Au5Ag6In3 in P3m1, (0001) biaxial strain, ε = -1.5% / PET-OMat-S (machine-learned potential) / elastic strain energy 2.235 meV per atom / mean in-plane stress (negative in compression) -1.387 GPa